DFT results

O4Ti2V in C2/m, monoclinic by r²SCAN+U => magnetic moment 0.00 μB per atom
Zr2Co in I4/mcm by r2SCAN => magnetic moment 0.00 μB per atom
scheelite strontium tungstate by r²SCANh => magnetic moment 0.00 μB per atom
moganite (silica) by r2SCAN => magnetic moment 0.00 μB per atom
B2La5N4O2 in C2/m, monoclinic by PBEsol => magnetic moment 0.00 μB per atom
stannum indium sulfide (In4SnS8) in R3m, rhombohedral by HSEsol => magnetic moment 0.00 μB per atom
FNbO4Zr in P2221, orthorhombic by r2SCAN => magnetic moment 0.00 μB per atom
Bi3OTe3 in P63/m by r²SCAN+rVV10 => magnetic moment 0.00 μB per atom